| Formula | Case | Method | Remark | Result |
|---|---|---|---|---|
| Si30B8O72 model of borosilicate glass with four B for every 15 Si | reaction Si-O + NH3 → Si-NH2 + H-O of one molecule with one Si-O bond, after reaction at a typical 1.61 Å bond between the Si under attack (4 O neighbors) and the leaving O (2 Si neighbors, bond angle 148°) | r²SCAN+rVV10 | the glass is a bond-switching model | distance between the attacked Si and the leaving O 3.02 Å; distance between the attacked Si and the N of the molecule 1.73 Å; N(molecule)–H(transferred) distance 1.63 Å; interatomic distance between the departing O and the migrating H 1.01 Å |
| amorphous MgSiO3 | reaction Si-O + H2 → Si-H + H-O of one molecule with one Si-O bond, at one 1.73 Å bond picked as typical, with the attacked Si bonded to 4 O, and the leaving O to 2 Si and 1 Mg at angles of 94° and 158° to the bond, at the transition state | r²SCAN+rVV10 | a learned potential made the glass; other bonds change too; a higher saddle may lie on the way | distance between the attacked Si and the leaving O 3.06 Å; internuclear distance r between the target silicon and the molecule's hydrogen atom that attacks it 1.69 Å; distance of the transferred hydrogen from the incoming molecule's attacking hydrogen 0.84 Å; interatomic distance between the departing O and the migrating H 1.46 Å |
| amorphous Na2Si2O5 | reaction Si-O + HF → Si-F + H-O of one molecule with one Si-O bond, at one 1.58 Å bond picked for a low product, with the attacked Si bonded to 4 O, and the leaving O to 1 Si and 3 Na at angles of 98°, 104° and 114° to the bond, in the product | r²SCAN+rVV10 | a learned potential made the glass; other bonds change too; the molecule splits at another bond first; the attacked bond doesn't fully break | distance between the attacked Si and the leaving O 1.67 Å; distance between the attacked Si and the F of the molecule 1.83 Å; F(molecule)–H(transferred) distance 3.15 Å; interatomic distance between the departing O and the migrating H 1.01 Å |
| amorphous La2Si2O7 | reaction Si-O + H2S → Si-SH + H-O of one molecule with one Si-O bond, at one 1.61 Å bond picked for a low transition state, with the attacked Si bonded to 4 O, and the leaving O to 1 Si and 2 La at angles of 99° and 109° to the bond, with the molecule beside it, before it reacts | r²SCAN+rVV10 | a learned potential made the glass; other bonds change too | distance between the attacked Si and the leaving O 1.61 Å; distance between the attacked Si and the S of the molecule 3.02 Å; S(molecule)–H(transferred) distance 1.34 Å; interatomic distance between the departing O and the migrating H 2.51 Å |